{"formula": "the reaction Hf(CH3O)(MeCp)2(CH3)* → Hf(CH3O)(MeCp)2(CH2)* + H* on Si-terminated HfSi(210) (axes b < c < a)", "xc": "harmonic transition-state theory on RPBE//rev-vdW-DF2", "remark": "the reactant is unbound in this method, so this means little", "log₁₀ of the forward rate constant kf (s⁻¹) at 200 °C": -1.9, "log₁₀ of the forward rate constant kf (s⁻¹) at 300 °C": 0.8, "log₁₀ of the forward rate constant kf (s⁻¹) at 400 °C": 2.7}
{"formula": "the reaction cyclo[C(CH3)(SiI2)CHCHCHCH]* → (MeCp)* + SiI2* on Sc/Si-terminated ScSi(010) (axes c < a < b)", "xc": "harmonic transition-state theory on optB88-vdW//rev-vdW-DF2", "remark": "the same calculation in rev-vdW-DF2 missed its lab check on barriers; a pose with a barely broken bond is lower; the path may rise further; only an estimate, as no saddle converged; a reactant or product has no intact minimum; further bonds break past the saddle", "log₁₀ of the forward rate constant kf (s⁻¹) at 200 °C": 8.4, "log₁₀ of the forward rate constant kf (s⁻¹) at 300 °C": 8.9, "log₁₀ of the forward rate constant kf (s⁻¹) at 400 °C": 9.3}
{"formula": "the reaction Ru(Me-amd)2(CO)2* → Ru(Me-amd)(CO)2* + Me-amd* on Al-terminated RuAl(100) precovered with 2.5 CH3 per nm²", "case": "1.61 nm² cell, Me-amd: N,N'-dimethylacetamidinate", "xc": "harmonic transition-state theory on rev-vdW-DF2", "remark": "this method missed its lab check on clean surfaces' barriers; the barrier may be far too high, as the path may not begin at the reactant's lowest pose; DFT didn't follow the whole path; may be too fast, as any rise to the separated fragments isn't counted", "log₁₀ of the forward rate constant kf (s⁻¹) at 200 °C": 5.5, "log₁₀ of the forward rate constant kf (s⁻¹) at 300 °C": 7.1, "log₁₀ of the forward rate constant kf (s⁻¹) at 400 °C": 8.2}
{"formula": "dmap* + H₂O₂* → Hdmap* + OOH* on Ni(111)", "case": "Hdmap: 1-dimethylamino-2-propanol, dmap: 1-dimethylamino-2-propoxide", "xc": "harmonic transition-state theory on RPBE//rev-vdW-DF2", "remark": "close to its periodic image, so may depend on the cell's size; no saddle was found on the path; a reactant or product has no intact minimum; further bonds break past the saddle", "log10 of the forward reaction rate per site in s⁻¹ at unit coverages and 200 °C": 8.5, "log10 of the forward reaction rate per site in s⁻¹ at unit coverages and 300 °C": 9.3, "log10 of the forward reaction rate per site in s⁻¹ at unit coverages and 400 °C": 9.9}
{"formula": "reaction Cu(acac)2* + H* → Cu(acac)* + Hacac* on Al/Cu-terminated η2-CuAl(001) (axes b < c < a)", "case": "Hacac: acetylacetone (enol), acac: acetylacetonate", "xc": "harmonic transition-state theory on r2SCAN+rVV10//rev-vdW-DF2", "remark": "the same calculation in rev-vdW-DF2 missed its lab check on barriers; the path's real top is probably higher; only an estimate, as no saddle converged", "log10 of the forward reaction rate per site in s⁻¹ at unit coverages and 200 °C": -5.5, "log10 of the forward reaction rate per site in s⁻¹ at unit coverages and 300 °C": -2.4, "log10 of the forward reaction rate per site in s⁻¹ at unit coverages and 400 °C": -0.2, "log10 kb (s⁻¹ per site, unit coverages) at 300 °C": -4.4}
{"formula": "bond scission in Ta(NH₂)(HI)I₄* to give Ta(NH₂)I₄* and HI* on the N-terminated ε-TaN(101̄1) slab", "xc": "harmonic transition-state theory on r2SCAN+rVV10//rev-vdW-DF2", "remark": "the same calculation in rev-vdW-DF2 missed its lab check on barriers; further bonds break past the saddle", "log₁₀ of the forward rate constant kf (s⁻¹) at 200 °C": 10.0, "log₁₀ of the forward rate constant kf (s⁻¹) at 300 °C": 10.5, "log₁₀ of the forward rate constant kf (s⁻¹) at 400 °C": 10.8, "log10 kb (s⁻¹ per site, unit coverages) at 300 °C": -19.1}
{"formula": "reaction CoCp(CO)2* → Co(cyclo[CCHCHCHCH])(CO)2* + H* on Co/Si-terminated CoSi(100) precovered with 1.9 (Cp) per nm²", "case": "A = 1.56 nm²", "xc": "harmonic transition-state theory on r2SCAN+rVV10//rev-vdW-DF2", "remark": "the same calculation in rev-vdW-DF2 missed its lab check on clean surfaces' barriers; the energy of spin polarization is rev-vdW-DF2's; an adsorbed state may be short-lived; the slab's lower magnetic state isn't used; may be too fast, as any rise to the separated fragments isn't counted", "log₁₀ of the forward rate constant kf (s⁻¹) at 200 °C": 11.1, "log₁₀ of the forward rate constant kf (s⁻¹) at 300 °C": 11.5, "log₁₀ of the forward rate constant kf (s⁻¹) at 400 °C": 11.8}
{"formula": "conversion of one adsorbed H₂O₂ to 2 adsorbed OH species on the iridium (111) surface precovered by CH₂CHCH₂ at an areal density of 2.9 per nm²", "case": "A = 1.03 nm²", "xc": "harmonic transition-state theory on r2SCAN+rVV10//rev-vdW-DF2", "remark": "the same calculation in rev-vdW-DF2 missed its lab check on clean surfaces' barriers", "log₁₀ of the forward rate constant kf (s⁻¹) at 200 °C": 12.2, "log₁₀ of the forward rate constant kf (s⁻¹) at 300 °C": 12.2, "log₁₀ of the forward rate constant kf (s⁻¹) at 400 °C": 12.3, "log10 kb (s⁻¹ per site, unit coverages) at 300 °C": -12.5}
{"formula": "reaction ZrCpCl3* + H* → ZrCl3* + CpH* on Si-terminated ZrSi2(021) (axes c < a < b)", "xc": "harmonic transition-state theory on optB88-vdW//rev-vdW-DF2", "remark": "the same calculation in rev-vdW-DF2 missed its lab check on barriers; the saddle is only one stage's, and another may be higher; DFT didn't follow the whole path", "log10 of the forward reaction rate per site in s⁻¹ at unit coverages and 200 °C": -8.7, "log10 of the forward reaction rate per site in s⁻¹ at unit coverages and 300 °C": -4.8, "log10 of the forward reaction rate per site in s⁻¹ at unit coverages and 400 °C": -1.9, "log10 kb (s⁻¹ per site, unit coverages) at 300 °C": -1.9}
{"formula": "reaction of surface-bound MoNBr with one hydrogen adatom that leaves MoN and HBr adsorbed on the Mo/N-terminated (001) face of beta-phase Mo₂N", "xc": "harmonic transition-state theory on rev-vdW-DF2", "remark": "this method missed its lab check on barriers; the path's real top is probably higher; only an estimate, as no saddle converged", "log10 of the forward reaction rate per site in s⁻¹ at unit coverages and 200 °C": -14.7, "log10 of the forward reaction rate per site in s⁻¹ at unit coverages and 300 °C": -9.6, "log10 of the forward reaction rate per site in s⁻¹ at unit coverages and 400 °C": -6.0}
{"formula": "dissociation of adsorbed SiF₂I into adsorbed SiFI and F on Mo/Si-terminated tetragonal MoSi₂(110)", "xc": "harmonic transition-state theory on rev-vdW-DF2", "remark": "this method missed its lab check on barriers", "log₁₀ of the forward rate constant kf (s⁻¹) at 200 °C": 2.7, "log₁₀ of the forward rate constant kf (s⁻¹) at 300 °C": 4.4, "log₁₀ of the forward rate constant kf (s⁻¹) at 400 °C": 5.6, "log10 kb (s⁻¹ per site, unit coverages) at 300 °C": 11.5}
{"formula": "splitting of HCOOH* into HCO* and OH* on the (0001) face of ruthenium with preadsorbed oxygen at 9.8 × 10¹⁴ cm⁻²", "case": "A = 1.02 nm²", "xc": "harmonic transition-state theory on optB88-vdW//rev-vdW-DF2", "remark": "the same calculation in rev-vdW-DF2 missed its lab check on clean surfaces' barriers; the barrier may be too high, as the path starts above the reactants' lowest state; the layer rearranges into a higher form than its reference, and a lower one may exist", "log₁₀ of the forward rate constant kf (s⁻¹) at 200 °C": 3.3, "log₁₀ of the forward rate constant kf (s⁻¹) at 300 °C": 4.8, "log₁₀ of the forward rate constant kf (s⁻¹) at 400 °C": 5.9, "log10 kb (s⁻¹ per site, unit coverages) at 300 °C": 10.4}
{"formula": "reaction MoH2Cp2* → MoHCp2* + H* on Mo(110) precovered with 4.6 NH per nm²", "case": "A = 1.75 nm²", "xc": "harmonic transition-state theory on rev-vdW-DF2", "remark": "this method missed its lab check on clean surfaces' barriers; an adsorbate's ring lies on the surface, and has nearly left its metal; may be too fast, as any rise to the separated fragments isn't counted", "log₁₀ of the forward rate constant kf (s⁻¹) at 200 °C": 12.2, "log₁₀ of the forward rate constant kf (s⁻¹) at 300 °C": 12.4, "log₁₀ of the forward rate constant kf (s⁻¹) at 400 °C": 12.5}
{"formula": "bond-breaking step Al(CH₃)₂* → Al(CH₃)* + CH₃* on the Al/Cu-terminated (101) slab of θ-CuAl₂", "xc": "harmonic transition-state theory on optB88-vdW//rev-vdW-DF2", "remark": "the same calculation in rev-vdW-DF2 missed its lab check on barriers", "log₁₀ of the forward rate constant kf (s⁻¹) at 200 °C": 5.5, "log₁₀ of the forward rate constant kf (s⁻¹) at 300 °C": 6.6, "log₁₀ of the forward rate constant kf (s⁻¹) at 400 °C": 7.3, "log10 kb (s⁻¹ per site, unit coverages) at 300 °C": 7.3}
{"formula": "*SiBr₂ → *SiBr + *Br on Mo₅Si₃(110) (Si-terminated)", "xc": "harmonic transition-state theory on r2SCAN+rVV10//rev-vdW-DF2", "remark": "the same calculation in rev-vdW-DF2 missed its lab check on barriers", "log₁₀ of the forward rate constant kf (s⁻¹) at 200 °C": 5.8, "log₁₀ of the forward rate constant kf (s⁻¹) at 300 °C": 7.0, "log₁₀ of the forward rate constant kf (s⁻¹) at 400 °C": 7.9, "log10 kb (s⁻¹ per site, unit coverages) at 300 °C": 2.6, "log10 of the reaction probability per gas-surface collision at 300 °C": 0.0}
{"formula": "SiBr* + H* → HBr* + Si* on W(110)", "xc": "harmonic transition-state theory on rev-vdW-DF2", "remark": "this method missed its lab check on barriers; only an estimate, as no saddle converged", "log10 of the forward reaction rate per site in s⁻¹ at unit coverages and 200 °C": -9.5, "log10 of the forward reaction rate per site in s⁻¹ at unit coverages and 300 °C": -5.4, "log10 of the forward reaction rate per site in s⁻¹ at unit coverages and 400 °C": -2.5, "log10 kb (s⁻¹ per site, unit coverages) at 300 °C": 7.9}